First-principles data

| Formula | Space group | Method | Result |
|---|---|---|---|
| RaAgTeF | P4/nmm | r2SCAN+rVV10 shifted to the HSE06 gap | static index of refraction (electronic only) 2.44; electronic dielectric constant 5.95; refractive index at a wavelength of 589 nm 2.67; optical birefringence (λ → ∞) 0.103; Δn at 589 nm 0.198; photon energy at which the direct absorption coefficient reaches 1 μm⁻¹ 2.26 eV |
| rhombohedral V3Li2SbO8 | R-3m, no. 166 | r2SCAN+U shifted to the HSE06 gap | static index of refraction (electronic only) 2.04; electronic dielectric constant 4.18; refractive index at a wavelength of 589 nm 2.15; optical birefringence (λ → ∞) 0.085; Δn at 589 nm 0.176; Abbe number 8.3 |
| TlNO2 | P3121 | r2SCAN shifted to the HSE06 gap | static index of refraction (electronic only) 2.02; electronic dielectric constant 4.07; refractive index at a wavelength of 589 nm 2.10; optical birefringence (λ → ∞) 0.089; Δn at 589 nm 0.090; Abbe number 15 |
| triclinic C12H11IO | P-1, no. 2 | r2SCAN+rVV10 shifted to the HSE06 gap | static index of refraction (electronic only) 1.80; electronic dielectric constant 3.23; refractive index at a wavelength of 589 nm 1.84; optical birefringence (λ → ∞) 0.130; Δn at 589 nm 0.148; Abbe number 27 |
| Li2PuSbSe4 | P2/m | r2SCAN shifted to the HSE06 gap | static index of refraction (electronic only) 2.99; electronic dielectric constant 8.92; refractive index at a wavelength of 589 nm 3.42; optical birefringence (λ → ∞) 0.231; Δn at 589 nm 0.352; photon energy at which the direct absorption coefficient reaches 1 μm⁻¹ 1.82 eV |
| monoclinic MoBa2O3F4 | Cc, no. 9 | r2SCAN shifted to the HSE06 gap | static index of refraction (electronic only) 1.82; electronic dielectric constant 3.30; refractive index at a wavelength of 589 nm 1.85; optical birefringence (λ → ∞) 0.098; Δn at 589 nm 0.115; Abbe number 31 |
| monoclinic C10H10Br2Cl4N2O2U | C2/m, no. 12 | r2SCAN shifted to the HSE06 gap with spin–orbit coupling | static index of refraction (electronic only) 1.73; electronic dielectric constant 3.01; refractive index at a wavelength of 589 nm 1.77; optical birefringence (λ → ∞) 0.296; Δn at 589 nm 0.315; Abbe number 27 |
| tetragonal YLiOSe | P4/nmm, no. 129 | r2SCAN shifted to the HSE06 gap | static index of refraction (electronic only) 2.24; electronic dielectric constant 5.02; refractive index at a wavelength of 589 nm 2.33; optical birefringence (λ → ∞) 0.099; Δn at 589 nm 0.117; Abbe number 20 |
| TlVI4 | P-1 | r2SCAN+U+rVV10 shifted to the HSE06 gap | static index of refraction (electronic only) 2.64; electronic dielectric constant 6.96; refractive index at a wavelength of 589 nm 2.15; optical birefringence (λ → ∞) 0.748; Δn at 589 nm 0.591; photon energy at which the direct absorption coefficient reaches 1 μm⁻¹ 1.18 eV |
| orthorhombic ScCeSrO4 | Cmc21, no. 36 | r2SCAN+U shifted to the HSE06 gap | static index of refraction (electronic only) 1.92; electronic dielectric constant 3.69; refractive index at a wavelength of 589 nm 1.95; optical birefringence (λ → ∞) 0.045; Δn at 589 nm 0.046; Abbe number 46 |
| Ba2GaSbO6 | Fm-3m | r2SCAN shifted to the HSE06 gap | static index of refraction (electronic only) 2.04; electronic dielectric constant 4.17; refractive index at a wavelength of 589 nm 2.12; photon energy at which the direct absorption coefficient reaches 1 μm⁻¹ 2.55 eV; theoretical optical absorption onset relative to Eg 0.41 eV; photon energy at which the direct absorption coefficient reaches 10 μm⁻¹ 5.43 eV |
| orthorhombic MoZnMgO4 | Imma, no. 74 | r2SCAN+U shifted to the HSE06 gap | static index of refraction (electronic only) 2.14; electronic dielectric constant 4.56; refractive index at a wavelength of 589 nm 2.30; optical birefringence (λ → ∞) 0.199; Δn at 589 nm 0.399; photon energy at which the direct absorption coefficient reaches 1 μm⁻¹ 1.93 eV |
| monoclinic CrNiCs2Se4 | C2/c, no. 15 | r2SCAN+rVV10 shifted to the HSE06 gap | static index of refraction (electronic only) 2.56; electronic dielectric constant 6.55; refractive index at a wavelength of 589 nm 3.29; optical birefringence (λ → ∞) 0.441; Δn at 589 nm 1.697; photon energy at which the direct absorption coefficient reaches 1 μm⁻¹ 1.46 eV |
| triclinic MoSn2RbF8 | P-1, no. 2 | r2SCAN+U shifted to the HSE06 gap | static index of refraction (electronic only) 1.70; electronic dielectric constant 2.90; refractive index at a wavelength of 589 nm 1.74; optical birefringence (λ → ∞) 0.082; Δn at 589 nm 0.095; Abbe number 24 |
| monoclinic BiAgCaSe3 | P21/m, no. 11 | r2SCAN+rVV10 shifted to the HSE06 gap | static index of refraction (electronic only) 3.15; electronic dielectric constant 9.93; refractive index at a wavelength of 589 nm 3.78; optical birefringence (λ → ∞) 0.205; Δn at 589 nm 0.371; photon energy at which the direct absorption coefficient reaches 1 μm⁻¹ 2.08 eV |
| tetragonal CrCoNiO4 | P4122, no. 91 | r2SCAN+U shifted to the HSE06 gap | static index of refraction (electronic only) 2.53; electronic dielectric constant 6.38; refractive index at a wavelength of 589 nm 3.10; optical birefringence (λ → ∞) 0.088; Δn at 589 nm 0.098; photon energy at which the direct absorption coefficient reaches 1 μm⁻¹ 1.77 eV |
| monoclinic NbBaRbS4 | P21/m, no. 11 | r2SCAN+rVV10 shifted to the HSE06 gap | static index of refraction (electronic only) 2.18; electronic dielectric constant 4.77; refractive index at a wavelength of 589 nm 2.32; optical birefringence (λ → ∞) 0.075; Δn at 589 nm 0.092; Abbe number 11 |
| cubic BiLiFr2I6 | Fm-3m, no. 225 | r2SCAN+rVV10 shifted to the HSE06 gap | static index of refraction (electronic only) 2.20; electronic dielectric constant 4.86; refractive index at a wavelength of 589 nm 2.38; Abbe number 7.8; photon energy at which the direct absorption coefficient reaches 1 μm⁻¹ 3.11 eV; theoretical optical absorption onset relative to Eg 0.32 eV |
| orthorhombic PuK3Si2O7 | Cmcm, no. 63 | r2SCAN shifted to the HSE06 gap | static index of refraction (electronic only) 1.63; electronic dielectric constant 2.66; refractive index at a wavelength of 589 nm 1.65; optical birefringence (λ → ∞) 0.002; Δn at 589 nm 0.003; Abbe number 40 |
| trigonal Fr3Sb2Cl9 | P-3m1, no. 164 | r2SCAN+rVV10 shifted to the HSE06 gap | static index of refraction (electronic only) 2.00; electronic dielectric constant 4.00; refractive index at a wavelength of 589 nm 2.12; optical birefringence (λ → ∞) 0.005; Δn at 589 nm 0.017; Abbe number 9.2 |
| triclinic W2CrTeO12 | P1, no. 1 | r2SCAN shifted to the HSE06 gap | static index of refraction (electronic only) 2.32; electronic dielectric constant 5.41; refractive index at a wavelength of 589 nm 2.45; optical birefringence (λ → ∞) 0.167; Δn at 589 nm 0.208; Abbe number 13 |
| orthorhombic Pd2S3 | Pmmn, no. 59 | r2SCAN+rVV10 shifted to the HSE06 gap | static index of refraction (electronic only) 3.12; electronic dielectric constant 9.74; refractive index at a wavelength of 589 nm 4.32; optical birefringence (λ → ∞) 0.530; Δn at 589 nm 1.751; photon energy at which the direct absorption coefficient reaches 1 μm⁻¹ 1.91 eV |
| monoclinic BaP2S6 | C2/c, no. 15 | r2SCAN+rVV10 shifted to the HSE06 gap | static index of refraction (electronic only) 2.28; electronic dielectric constant 5.21; refractive index at a wavelength of 589 nm 2.40; optical birefringence (λ → ∞) 0.027; Δn at 589 nm 0.029; Abbe number 14 |
| tetragonal CdAgF4 | I4/mcm, no. 140 | r2SCAN shifted to the HSE06 gap | static index of refraction (electronic only) 1.72; electronic dielectric constant 2.96; refractive index at a wavelength of 589 nm 1.78; optical birefringence (λ → ∞) 0.113; Δn at 589 nm 0.156; Abbe number 12 |